At the DD-PBE0 level, BaSrCaAs2 (space group Cmc21) shows a computed VBM–CBM gap of 1.79 eV.
According to rVV10, NbMo2Se2Te4 (space group P3m1) (under 1.5 GPa pressure) has a computed VBM–CBM gap of 0.00 eV.
According to DD-r²SCANH, SiHF3 (space group Cmc21) (under 6 GPa pressure) has a computed VBM–CBM gap of 13.59 eV.
At the TASK level, YAsO2S (space group P3m1) shows a computed VBM–CBM gap of 2.95 eV.